Q: What does r2SCAN meta-GGA give for MgNiO2 [C2/m]?
A: The total magnetic moment per atom is 0.17 μB/atom.

Task: estimate the r2SCAN+rVV10 result for VMnNi₂Sb₂ [No. 160].
Answer: total magnetic moment per atom 1.00 μB/atom

Q: What does r2SCAN+U give for K₂MnO₃ [No. 2]?
A: The total magnetic moment per atom is 0.00 μB/atom.

Task: estimate the r2SCANh result for SrTiN₂ [No. 122].
Answer: total magnetic moment per atom 0.00 μB/atom

Task: estimate the r2SCAN+rVV10 result for NaBaRh [Cmcm] (remark: the magnetic order is undecided).
Answer: total magnetic moment per atom 0.00 μB/atom

Task: estimate the r2SCAN meta-GGA result for Mn4H7 [P-43m].
Answer: total magnetic moment per atom 1.17 μB/atom

Q: What does r2SCAN+D4 give for Hg₅O₄Cl₂ [No. 12]?
A: The total magnetic moment per atom is 0.00 μB/atom.

Task: estimate the r2SCAN+rVV10 result for CuCl2 [P21/c].
Answer: total magnetic moment per atom 0.00 μB/atom

Q: What does r2SCAN+rVV10 give for Rb₂AgTaSe₄ [No. 70]?
A: The total magnetic moment per atom is 0.00 μB/atom.

Q: What does r2SCAN meta-GGA give for NbSb₂ [No. 12]?
A: The total magnetic moment per atom is 0.00 μB/atom.

Task: estimate the r2SCAN+rVV10 result for Bi₄Fe₆O₁₅ [No. 160].
Answer: total magnetic moment per atom 0.00 μB/atom

Q: What does r2SCAN+rVV10 give for LiBePS₄ [No. 112]?
A: The total magnetic moment per atom is 0.00 μB/atom.

Q: What does r2SCAN meta-GGA give for Hf3Au2 [P4/nmm]?
A: The total magnetic moment per atom is 0.00 μB/atom.

Task: estimate the r2SCAN meta-GGA result for TlICl₄ [No. 15].
Answer: total magnetic moment per atom 0.00 μB/atom

Task: estimate the r2SCAN meta-GGA result for ErPd2Si [Pnma] (remark: 4f moments left out).
Answer: total magnetic moment per atom 0.00 μB/atom
In the lab, ErPd2Si (Pnma) shows a saturation moment per atom of 1.66 μB (Fe3C type).

Q: What does r2SCAN+U give for CoSnF8 [P-1]?
A: The total magnetic moment per atom is 0.00 μB/atom.